Within PBEsol, the (110) face of monoclinic Ba$_{3}$Ga$_{2}$Si$_{4}$ in C2/m (7.9 Å thick film) is found to have a D(E) averaged from about 0.2 eV below to about 0.2 eV above E$_{F}$ of 0.444 states/eV per atom.